Computed values

Within HSE06+D3, BaMg2Bi2 [R-3m] is found to have a calculated minimum direct band gap of 0.67 eV, a calculated Eg^SOC of 0.00 eV, a volumetric mass density of 6.11 g cm⁻³ and an energy relative to the most stable decomposition products of 116 meV per atom. In the lab, BaMg2Bi2 (Al2CaSi2 type, P-3m1) shows a density of 5.95 g/cm³ (X-ray density).
Within r2SCAN, Sc2Ge3Te [Cmcm] is found to have a total magnetic moment per atom of 0.00 μB per atom.
The (011) surface of monoclinic Co4SiP3 [Pm] was studied in r2SCAN (remark: on the SiP side of (011), next to Co), where its r2SCAN H2* dissociation barrier equals 0.10 eV and its r²SCAN transition state energy for dissociative chemisorption of H2 equals 0.03 eV.
Within r²SCAN+rVV10, tetragonal Hg6GeS8 [P-42m] is found to have an atomic volume of 25.1 Å3/atom.